Calculated properties

crystal & case & functional & remark & result \\
\hline
amorphous InGaZnO4 (cooled at 3 K/ps) & O atom (bonded to 2 In and 2 Zn; 3.25 Å from the defect) at an O vacancy (charge +2; the missing O was bonded to 1 Ga and 2 Zn; nearest metals Zn at 2.1 Å, Ga at 2.1 Å, Zn at 2.9 Å, In at 2.9 Å and Ga at 3.1 Å) & LAK on r2SCAN geometries & such values missed their lab check; a learned potential made the glass; includes a lasting rearrangement of the glass & ¹⁷O C_Q 2.65 MHz \\
a 3-atom Rh cluster on bare monoclinic ZrO2(-111) & lowest form found, unreacted with the surface & DFT-PBEsol & the same calculation in r2SCAN+rVV10 missed its lab check; rests on an intact structure that is metastable against reacting with the surface & per-atom dissociation energy of the supported cluster into isolated adatoms 0.86 eV; adatom detachment energy (one atom, final state an isolated adatom) 0.92 eV \\